HSE06 run on RbInH4 (I41/a, #88) finished: calculated smallest valence-to-conduction band separation at the same k-point = 5.47 eV
r2SCAN run on chalcopyrite cadmium silicon arsenide finished: r2SCAN electronic dielectric constant = 11.32 [observed: electronic permittivity 11.6 (in the basal plane)]
r2SCAN run on In(H2PO2)3 (R-3) finished: D_calc = 2.81 g/cc, decomposition energy ΔE_d (compound minus competing phases) = 26 meV/atom, cohesive energy of the solid = 3.96 eV atom⁻¹
HSE06 run on NaLi3B4O8 (P1, #1) finished: calculated smallest valence-to-conduction band separation at the same k-point = 6.79 eV
r2SCAN run on ScCoAl5 (P4/mmm) finished: volume per atom = 15.9 Å^3/atom
r2SCAN run on Li2TlLuO4 (I-4m2, #119) finished: ΔH_f = -2.19 eV atom⁻¹
r2SCAN run on CaNbN2 (R-3m, #166) finished: volume per atom = 12.1 Å^3/atom
PBEsol run on LiCaAuGe (F-43m, #216) finished: magnetic moment per atom = 0.00 μB/atom
r2SCAN run on MgAg2Cd (Fm-3m) finished: D_calc = 8.00 g/cc, decomposition energy ΔE_d (compound minus competing phases) = -9 meV/atom, cohesive energy of the solid = 2.28 eV atom⁻¹, DOS at E_F = 0.26 per eV per atom
HSE06 run on Ba3GeO (Imma, #74) finished: volume per atom = 31.0 Å^3/atom
Boltzmann equation in PET-OMat, on a structure that the potential relaxed and DFT didn't run on Ba2CaUO6 (P21/c, #14), temperature: 300 finished: relative weight of the Wigner coherence term in κ_lat at 300 K (BTE with an ML interatomic potential) = 22 %, four-phonon scattering fraction for heat-carrying phonons at 300 K (BTE, MLIP) = 9 %, Λ_50 at 300 K (phonon BTE, MLIP) = 9.4 nm
RPBE against the same mixture run on Ru3RhB6 (P-6m2, #187), compare: mixture finished: RPBE reaction energy for formation from the competing phases = 38 meV/atom
r2SCAN run on Sr2GaTaO6 (I4/m) finished: D_calc = 7.07 g/cc, decomposition energy ΔE_d (compound minus competing phases) = -35 meV/atom, cohesive energy of the solid = 6.19 eV atom⁻¹
r²SCAN+rVV10 run on KSmTe2 (R-3m, #166) (remark: 4f levels left out) finished: calculated energy gap = 1.51 eV
r2SCAN run on Ca2CuZn2P3 (P63/mmc, #194) finished: ΔH_f = -0.91 eV atom⁻¹
r²SCAN+rVV10 run on cubic cesium tin chloride finished: frequency of the lowest-lying optical mode = -58 1/cm, highest zone-centre vibrational frequency including the LO shift = 224 1/cm
r²SCAN+rVV10 run on CsRbSe (P4/nmm) finished: volume per atom = 41.4 Å^3/atom
HSE06 run on Na2AsS2Cl (Pc, #7) finished: calculated smallest valence-to-conduction band separation at the same k-point = 2.19 eV
r2SCAN run on K2ZrAs2O6 (R-3m, #166) finished: volume per atom = 15.7 Å^3/atom
r2SCAN run on LiRh4AlGe2 (R-3m, #166) finished: room-temperature resistivity = 10.2 μΩ·cm
r2SCAN run on ordered Hf0.5Zr0.5O2 (P-4m2, #115) finished: D_calc = 8.25 g/cc, decomposition energy ΔE_d (compound minus competing phases) = 38 meV/atom, cohesive energy of the solid = 7.64 eV atom⁻¹
RPBE run on Mn2NH (P4/mmm, #123), compare: elements finished: RPBE equilibrium volume = 8.38 Å^3/atom, RPBE formation energy = -0.101 eV atom⁻¹, maximum atomic moment m_max at the RPBE level = 2.61 μB
PBEsol, quasi-harmonic to first order run on TaPdPt2 (I4/mmm, #139) finished: α_L (directional mean, 300 K, PBEsol) = 7.8 10⁻⁶/K, PBEsol mean coefficient of linear thermal expansion (CLTE) between 300 and 1000 K = 8.0 10⁻⁶/K, average Grüneisen parameter at 300 K (PBEsol) = 2.43, α_V B_T (300 K, PBEsol) = 6.43 MPa/K
r²SCAN+rVV10 run on Ca3Ga4Se4S5 (P-3m1, #164) finished: ΔH_f = -1.37 eV atom⁻¹